DFT results

Ti3SiO8 in P2/m
functional: DFT-PBEsol
shortest bond length from Ti to its first coordination sphere: 1.902 angstrom
maximum first-shell bond length around titanium: 2.013 angstrom